Computed values

With r2SCAN, we obtain for GeMn₂ [P6₃/mmc, No. 194] (temp. 600 K) (remark: metallic, and in good metals electrons carry most of the heat; the lattice part leaves out scattering by electrons, so may be too high) a lattice thermal conductivity of 2.3 W/(m K), an isotopically pure lattice thermal conductivity of 2.3 W/(m K), a lattice thermal conductivity in 100 nm grains of 2.1 W/(m K), a lattice thermal diffusivity of 0.81 mm²/s, an isochoric heat capacity of 2.83 MJ/(m³ K) and a heat capacity weighted anharmonic linewidth percent of frequency of 4.4.
Calculations on BaCoO₈V₂ [P3̄, No. 147] (temp. 600 K) with r²SCAN+U yield a lattice thermal conductivity (a) of 1.9 W/(m K), a lattice thermal conductivity (b) of 1.9 W/(m K) and a lattice thermal conductivity (c) of 1.2 W/(m K).
With r2SCAN, we obtain for orthorhombic distrontium silicide (temp. 300 K) a lattice thermal conductivity (a) of 1.4 W/(m K), a lattice thermal conductivity (b) of 1.6 W/(m K) and a lattice thermal conductivity (c) of 1.5 W/(m K).
Calculations on Cu₂HfMnS₄ [I4̄2m, No. 121] (temp. 300 K) with r2SCAN yield a lattice thermal conductivity (a) of 3.3 W/(m K), a lattice thermal conductivity (b) of 3.3 W/(m K) and a lattice thermal conductivity (c) of 2.9 W/(m K).
With r²SCAN+rVV10, we obtain for TiOF2 [C2221] (at 300 K) a lattice thermal conductivity of 4.7 W/(m K), an isotopically pure lattice thermal conductivity of 4.7 W/(m K), a lattice thermal conductivity in 100 nm grains of 3.7 W/(m K), a lattice thermal diffusivity of 1.8 mm²/s, an isochoric heat capacity of 2.67 MJ/(m³ K) and a heat capacity weighted anharmonic linewidth percent of frequency of 2.9.
Calculations on MnO₆SrTe [P312, No. 149] (temp. 600 K) with r²SCAN+U yield a lattice thermal conductivity of 4.9 W/(m K), an isotopically pure lattice thermal conductivity of 5.0 W/(m K), a lattice thermal conductivity in 100 nm grains of 3.9 W/(m K), a lattice thermal diffusivity of 1.8 mm²/s, an isochoric heat capacity of 2.80 MJ/(m³ K) and a heat capacity weighted anharmonic linewidth percent of frequency of 2.0.
With r2SCAN, we obtain for monazite samarium(III) phosphate (temp. 600 K) a lattice thermal conductivity of 2.0 W/(m K), an isotopically pure lattice thermal conductivity of 2.0 W/(m K), a lattice thermal conductivity in 100 nm grains of 1.8 W/(m K), a lattice thermal diffusivity of 0.66 mm²/s, an isochoric heat capacity of 3.03 MJ/(m³ K) and a heat capacity weighted anharmonic linewidth percent of frequency of 3.7.
Calculations on Al2GeO5 [Cmcm] (at 600 K) with r2SCAN yield a lattice thermal conductivity (a) of 5.4 W/(m K), a lattice thermal conductivity (b) of 5.3 W/(m K) and a lattice thermal conductivity (c) of 5.4 W/(m K).